First-principles data

The (001) surface of orthorhombic Y$_2$Pt$_3$In$_5$ intermetallic (Cmc2$_1$) was studied in r²SCAN, where its surface energy σ equals 1.13 J m-2. The (211) surface of tetragonal Y$_2$MgNi$_2$ intermetallic (P4/mbm) (without spin polarization) was studied in r²SCAN, where its surface energy σ equals 1.21 J m-2. orthorhombic nickel zinc silicide Ni$_8$ZnSi$_2$(112) (Immm) (without spin polarization) was studied in r²SCAN, where its surface energy σ equals 2.21 J m-2. CaCu5-type YCu$_5$(11$\bar{2}$0) was studied in r²SCAN, where its surface energy σ equals 1.60 J m-2. cubic sodium boride NaB$_6$(110) (Pm$\bar{3}$m) was studied in GGA-PBEsol, where its surface energy σ equals 1.83 J m-2. The (110) surface of MgPt7(SO4)8 (P-1) was studied in r²SCAN (remark: may be polar), where its surface energy σ equals 0.62 J m-2. Within r²SCAN+U, the (13$\bar{1}$) surface of Ni-diopside (CaNiSi$_2$O$_6$) is found to have a surface energy σ of 1.15 J m-2. rhombohedral yttrium cobalt silicide Y$_2$Co$_3$Si(01$\bar{1}$2) (R$\bar{3}$m) (without spin polarization) was studied in GGA-PBEsol, where its surface energy σ equals 1.69 J m-2.